First-principles data

Ti2GaN (space group P63/mmc), neutral Ga vacancy, Ga-rich; r²SCAN; E_f 2.79 eV